gaseous SiH2(OMe)2, name: dimethoxysilane by G0W0@ωB97X-D3(BJ)//ωB97X-D3(BJ) (remark: not checked against measurements) → IE of occupied level 12, numbered from the top with degenerate levels merged 22.8 eV, IE of occupied level 13, numbered from the top with degenerate levels merged 31.4 eV
gaseous n-C3F7I, name: heptafluoro-1-iodopropane by G0W0@ωB97X-D3(BJ)//ωB97X-D3(BJ) (remark: not checked against measurements) → IE of occupied level 12, numbered from the top with degenerate levels merged 20.6 eV, IE of occupied level 13, numbered from the top with degenerate levels merged 21.4 eV, IE of occupied level 14, numbered from the top with degenerate levels merged 22.5 eV, IE of occupied level 15, numbered from the top with degenerate levels merged 23.3 eV, IE of occupied level 16, numbered from the top with degenerate levels merged 24.7 eV, IE of occupied level 17, numbered from the top with degenerate levels merged 26.7 eV